- MoP [P-6m2]: optB88-vdW density of states within about 0.2 eV of the Fermi level 0.409 states/eV per atom, mean Fermi velocity 5.920 10⁵ m/s, shear modulus (Hill average) 133.4 GPa, Young's modulus (Hill average) 330.8 GPa, elastic constant C11 335.9 GPa, elastic constant C12 115.8 GPa
- tetragonal Mg2Ag2CS [P4mm]: AM05 hole mass (harmonic mean over directions) 0.317 m_e
- full-Heusler AlFe2V, (110) in-plane biaxial strain of +1%: WC lowest optical phonon at the zone centre (negative if imaginary) 216.6 cm⁻¹
- Ba2SrZr3O9 [P-3m1]: MACE-MPA-0 (machine-learned potential) formation energy -3.37 eV/atom